First-principles data

Within r²SCAN, Pd2AuBi2 (P4/mbm) is found to have an orbital-resolved DOS at EF for Pd 4d (eV⁻¹ per Pd atom) of 0.21, an orbital-resolved DOS at EF for Au 5d (eV⁻¹ per Au atom) of 0.046, an orbital-resolved DOS at EF for Bi 6s (eV⁻¹ per Bi atom) of 0.043 and an orbital-resolved DOS at EF for Bi 6p (eV⁻¹ per Bi atom) of 0.43.